β-Si3N4(0001) surface terminated with 6.0 OH nm⁻² and 6.0 NH nm⁻², reaction O-H* + HfCl4 → O-HfCl3* + HCl at a full inhibitor layer of bis(dimethylamino)dimethylsilane (bound by SiMe2(NMe2)2 + H* → SiC4H12N* + C2H7N; 2.0 per nm²), less one molecule per cell,, surface cell area 1.50 nm², p = 10 Pa by transition-state theory on optB88-vdW//r²SCAN+rVV10 (remark: not checked against measurements; from a constrained structure, not a true saddle; the slab has a lower form; with estimated vibrations) -> Arrhenius parameter Ea for the rate constant from the adsorbed state at 250 °C 1.45 eV, common logarithm of the forward reaction rate coefficient (per second, from the adsorbed state) at 250 °C -0.9, log10 of the reactive sticking probability at 250 °C -2.2
a-SiO2 with an OH site density of 4.1 sites/nm², reaction O-H* + AlMe3 → O-AlMe2* + CH4 (AlMe3 = trimethylaluminium) at a full inhibitor layer of (dimethylamino)trimethylsilane (bound by SiMe3(NMe2) + H* → SiC3H9* + C2H7N; 2.8 per nm²), surface cell area 1.45 nm², p = 10 Pa by transition-state theory on r²SCAN+rVV10 (remark: not checked against measurements; one patch of a glass that a learned potential made; the slab has a lower form; with estimated vibrations) -> Arrhenius parameter Ea for the rate constant from the adsorbed state at 250 °C 0.93 eV, log10 of the attempt frequency for reaction from the adsorbed state in s⁻¹ at 250 °C 8.3, common logarithm of the forward reaction rate coefficient (per second, from the adsorbed state) at 250 °C -0.6, log10 kr (reverse reaction, kr in s⁻¹) at 250 °C -10.9, log10 of the reactive sticking probability at 250 °C -12.2
a-Al2O3 with an OH site density of 7.2 sites/nm², reaction OH* + phenol → OPh* + H2O, surface cell area 1.11 nm², p = 10 Pa by transition-state theory on optB88-vdW//r²SCAN+rVV10 (remark: r2SCAN+rVV10 missed its lab check on sticking probabilities; includes a surface proton's move; one patch of a glass that a learned potential made; the slab has a lower form) -> Arrhenius parameter Ea for the rate constant from the adsorbed state at 250 °C 0.79 eV, common logarithm of the forward reaction rate coefficient (per second, from the adsorbed state) at 250 °C 5.0
TiN(100) (clean surface), reaction Ru(EtCp)2 → C14H17Ru* + H* (by C-H scission, on the surface's metal atoms; Ru(EtCp)2 = bis(ethylcyclopentadienyl)ruthenium) at a full inhibitor layer of butylamine (bound by BuNH2 → C4H10N* + ½ H2; 5.6 per nm²), surface cell area 1.78 nm², p = 10 Pa by transition-state theory on rev-vdW-DF2//r²SCAN+rVV10 (remark: not checked against measurements; a higher saddle may lie on the way; from a constrained structure, not a true saddle; its electronic state is in doubt; other bonds change too; with estimated vibrations) -> Arrhenius parameter Ea for the rate constant from the adsorbed state at 250 °C 2.78 eV, common logarithm of the forward reaction rate coefficient (per second, from the adsorbed state) at 250 °C -13.3